NbPt3, (100) film, about 9 Å thick
functional: DFT (PBEsol)
density of states within about 0.2 eV of the Fermi level: 0.643 states/eV per atom

(10-11)-oriented Ti3Nb2Al2 surface (R-3m), 7.6-Å-thick slab
functional: rev-vdW-DF2
density of states within about 0.2 eV of the Fermi level: 1.357 states/eV per atom

(100)-oriented SrPdCuAsSb surface (P4/nmm), 9.0-Å-thick slab
functional: r2SCAN meta-GGA
remark: doubtful
density of states within about 0.2 eV of the Fermi level: 0.355 states/eV per atom

(101)-oriented Zr3RuFe2 surface (P4/mmm), 12.0-Å-thick slab
functional: HISS
density of states within about 0.2 eV of the Fermi level: 0.405 states/eV per atom
spin polarisation near the Fermi level: 14.24 %
largest spin moment on one atom: 2.658 μB

PtV2Se6 (C2/m), freestanding sheet, 1 monolayer
functional: HSE06+D3(BJ)
density of states within about 0.2 eV of the Fermi level: 0.120 states/eV per atom
spin polarisation near the Fermi level: 13.94 %
largest spin moment on one atom: 1.490 μB

(100)-oriented MnNi3 surface (I4/mmm), 7.0-Å-thick slab
functional: DFT-LDA
remark: not the ground state
density of states within about 0.2 eV of the Fermi level: 1.638 states/eV per atom
spin polarisation near the Fermi level: 0.61 %
largest spin moment on one atom: 3.568 μB

Ni3In (I4/mmm)
functional: BEEF-vdW
remark: doubtful: the average over energy may be far from the value at the Fermi level itself, and can even change the other way
density of states within about 0.2 eV of the Fermi level: 1.320 states/eV per atom

(11-20)-oriented La3BiS2 surface (P-3m1), 6.4-Å-thick slab
functional: HSE06 hybrid DFT
density of states within about 0.2 eV of the Fermi level: 0.345 states/eV per atom

RhPtNi2 (P4mm), (110) surface, 5.7 Å film
functional: DFT (PBEsol)
density of states within about 0.2 eV of the Fermi level: 1.789 states/eV per atom
spin polarisation near the Fermi level: -22.17 %
largest spin moment on one atom: 0.715 μB

(10-11)-oriented TiIr3 surface (P63/mmc), 9.6-Å-thick slab
functional: HISS
density of states within about 0.2 eV of the Fermi level: 0.413 states/eV per atom

TaPt2, (001)-oriented film, about 10 Å thick, with silver in place of the outermost platinum
functional: r2SCAN meta-GGA
density of states within about 0.2 eV of the Fermi level: 0.690 states/eV per atom

(110)-oriented Nb2MnPd surface (P4/mmm), 6.1-Å-thick slab
functional: HSE06 hybrid DFT
remark: doubtful
density of states within about 0.2 eV of the Fermi level: 0.375 states/eV per atom

(11-20)-oriented HfNiP surface (P63/mmc), 3.7-Å-thick slab
functional: DFT-LDA
density of states within about 0.2 eV of the Fermi level: 0.838 states/eV per atom

(100)-oriented ordered TiTa0.5Nb0.5N2 surface (I4/mmm), 6.5-Å-thick slab
functional: HSEsol
density of states within about 0.2 eV of the Fermi level: 0.336 states/eV per atom

(110)-oriented Ba2CuZn surface (Amm2), 9.8-Å-thick slab
functional: DFT (PBEsol)
density of states within about 0.2 eV of the Fermi level: 0.928 states/eV per atom

PdNiZnIn (F-43m), (110) surface, 10.9 Å film
functional: HSE06 hybrid DFT
density of states within about 0.2 eV of the Fermi level: 0.374 states/eV per atom